DFT results

Calculations on the reaction Ru(CH2CHCHCH2)(PhEt)(g) + 24 O3(g) → Ru(s) + 12 CO2(g) + 8 H2(g) + 24 O2(g) (PhEt: ethylbenzene) with r²SCAN+rVV10//rev-vdW-DF2 (remark: this method missed its lab check, putting depositions too far uphill) yield a ΔE_rxn (electronic) of -89.64 eV, a free energy change of the reaction at 200 °C, 1 bar of each gas of -102.92 eV, a free energy change of the reaction at 300 °C, 1 bar of each gas of -105.48 eV and a free energy change of the reaction at 400 °C, 1 bar of each gas of -108.02 eV.